First-principles data

PBEsol predicts that an I(Si) center in c-elemental silicon (q = +2, spin S = 1/2) (remark: from a small supercell, whose images affect the defect strongly) has an I-Si bond length (3 nearest Si atoms) of 2.77 Å, a spring constant along the I–Si axis for each of the 3 nearest Si atoms of 1.1 eV/Å², a 4th shortest I–Si interatomic distance of 2.80 Å and a bond-stretching force constant k between I and its 4th closest Si atom of 1.6 eV/Å².